Calculated properties

We ran PBE on a two-dimensional crystal of lanthanum iodide LaI2 (+3.2% biaxial strain in its plane) and found that its D(E) averaged from about 0.2 eV below to about 0.2 eV above EF is 0.453 states/eV per atom.
We ran PBE on trigonal calcium aluminum germanide CaAl2Ge2 in P-3m1 and found that its D(E) averaged from about 0.2 eV below to about 0.2 eV above EF is 0.109 states/eV per atom.
We ran r2SCAN on cubic Ca3Pb intermetallic in Pm-3m (-1% biaxial strain in the (110) plane) (remark: doubtful: the average over energy may be far from the value at the Fermi level itself, and can even change the other way) and found that its D(E) averaged from about 0.2 eV below to about 0.2 eV above EF is 0.319 states/eV per atom and its mean Fermi velocity ⟨vF⟩ is 1.592 10⁵ m/s.
We ran revPBE on orthorhombic calcium cadmium germanide Ca2CdGe in Fmmm (+2% uniaxial strain along [001], other dimensions held) and found that its D(E) averaged from about 0.2 eV below to about 0.2 eV above EF is 0.355 states/eV per atom, its total energy per atom referenced to zero strain is 2.377 meV per atom and its longitudinal stress in uniaxial tension (+) or compression (−) is 1.320 GPa.
We ran PBEsol on orthorhombic ordered Hf0.4Ti0.6N in Immm and found that its D(E) averaged from about 0.2 eV below to about 0.2 eV above EF is 0.360 states/eV per atom.
We ran r2SCAN on cubic AuLi3 intermetallic in Fm-3m and found that its D(E) averaged from about 0.2 eV below to about 0.2 eV above EF is 0.298 states/eV per atom and its mean Fermi velocity ⟨vF⟩ is 7.833 10⁵ m/s.
When orthorhombic cobalt copper germanide CoCuGe2 in Pmn21 (-0.5% biaxial strain in the (100) plane) is calculated with PBE, the D(E) averaged from about 0.2 eV below to about 0.2 eV above EF is 0.394 states/eV per atom.
We ran LDA on tetragonal tantalum molybdenum nitride TaMoN in P4/nmm (-1.5% biaxial strain in the (110) plane) and found that its D(E) averaged from about 0.2 eV below to about 0.2 eV above EF is 0.255 states/eV per atom.